We ran TASK on r²SCAN geometries on heavily Si-doped GaAlAs$_{2}$ (P-4m2) with 3.12% substitution on the As sublattice (6.8×10²⁰ cm⁻³) (ordered alloy supercell, periodic charge-neutral doping, pristine r2SCAN lattice constants, SOC not included) (remark: the same calculation in HSE06 missed its lab check) and found that its calculated dopant-induced band-gap change ΔE$_{g}$ between host-derived band edges is -0.073 eV. We ran DFT (r2SCAN) on GaAlAs2 (P-4m2) with Si on 3.12% of the Al sites (3.4×10²⁰ cm⁻³) (ordered alloy, periodic array of neutral dopants, at the undoped r2SCAN lattice, no spin-orbit coupling) (remark: the same calculation in HSE06 missed its lab check) and found that its calculated dopant-induced band-gap change ΔE$_{g}$ between host-derived band edges is -0.017 eV. When Be-doped SiGe (F-43m, 7.3×10²⁰ cm⁻³, 3.12% of Si sites substituted) (ordered alloy supercell, periodic charge-neutral doping, pristine r2SCAN lattice constants, SOC not included) is calculated with DFT (r2SCAN) (remark: the same calculation in HSE06 missed its lab check), the calculated dopant-induced band-gap change ΔE$_{g}$ between host-derived band edges is -0.082 eV. When Al-doped ZnTe (F-43m, 5.6×10²⁰ cm⁻³, 3.12% of Zn sites substituted) (periodic dopant array, charge state q = 0, cell fixed to the undoped r2SCAN+rVV10 lattice, no SOC) is calculated with TASK on r²SCAN geometries (remark: the same calculation in HSE06 missed its lab check), the calculated dopant-induced band-gap change ΔE$_{g}$ between host-derived band edges is -0.024 eV. We ran LAK on r²SCAN geometries on α-Ga$_{2}$O$_{3}$ (R-3c) with 1.56 % of the Ga atoms substituted by Mo, i.e. 6.5×10²⁰ Mo per cm³ (neutral dopants in a periodic supercell, undoped r2SCAN lattice parameters, without SOC) (remark: not checked against measurements; other states lie between the host-like edges) and found that its calculated dopant-induced band-gap change ΔE$_{g}$ between host-derived band edges is 0.067 eV. We ran DFT (r2SCAN) on 3C-SiC (space group F-43m) with 1.56% of the Si atoms replaced by Ti (7.6×10²⁰ cm⁻³) (neutral dopants in a periodic supercell, undoped r2SCAN lattice parameters, without SOC) (remark: the same calculation in HSE06 missed its lab check) and found that its calculated dopant-induced band-gap change ΔE$_{g}$ between host-derived band edges is 0.051 eV. When GaN (P63mc) with P on 2.78% of the N sites (1.2×10²¹ cm⁻³) (periodic array of neutral dopants, at the undoped r2SCAN lattice, no spin-orbit coupling) is calculated with LAK on r²SCAN geometries (remark: the same calculation in HSE06 missed its lab check), the calculated dopant-induced band-gap change ΔE$_{g}$ between host-derived band edges is -0.219 eV. When ZnO (P63mc) with P on 6.25% of the Zn sites (2.6×10²¹ cm⁻³) (periodic array of neutral dopants, at the undoped r2SCAN lattice, site symmetry m, no spin-orbit coupling) is calculated with TASK on r²SCAN geometries (remark: the same calculation in HSE06 missed its lab check), the calculated dopant-induced band-gap change ΔE$_{g}$ between host-derived band edges is 0.407 eV. When rutile GeO$_{2}$ (P42/mnm) doped with Si on 4.17% of the Ge sites (1.5×10²¹ cm⁻³) (neutral dopants in a periodic supercell, undoped r2SCAN lattice parameters, without SOC) is calculated with LAK on r²SCAN geometries (remark: the same calculation in HSE06 missed its lab check), the calculated dopant-induced band-gap change ΔE$_{g}$ between host-derived band edges is -0.007 eV. We ran DFT (r2SCAN) on rutile-phase GeO$_{2}$ (space group P42/mnm) with 2.08% of the Ge atoms replaced by Mo (7.5×10²⁰ cm⁻³) (neutral dopants in a periodic supercell, undoped r2SCAN lattice parameters, without SOC) (remark: not checked against measurements; other states lie between the host-like edges) and found that its calculated dopant-induced band-gap change ΔE$_{g}$ between host-derived band edges is 0.106 eV. We ran DFT (r2SCAN) on heavily Sn-doped Si$_{3}$Ge (P-4m2) with 1.04% substitution on the Si sublattice (3.8×10²⁰ cm⁻³) (ordered alloy, neutral dopants (periodic supercell), site neighbored by 2 Si and 2 Ge, pristine r2SCAN lattice, site symmetry mm2, spin-orbit coupling excluded) (remark: the same calculation in HSE06 missed its lab check; another form is close in energy, and other methods may prefer it) and found that its calculated dopant-induced band-gap change ΔE$_{g}$ between host-derived band edges is -0.020 eV. When AlSb (F-43m) with a substitutional sulfur concentration of 1.1×10²¹ cm⁻³ (6.25% of the antimony sublattice) (periodic dopant array, charge state q = 0, cell fixed to the undoped r2SCAN+rVV10 lattice, no SOC) is calculated with TASK on r²SCAN geometries (remark: the same calculation in HSE06 missed its lab check; dopant states pin the Fermi level, so the carrier count is an estimate), the calculated dopant-induced band-gap change ΔE$_{g}$ between host-derived band edges is -0.104 eV.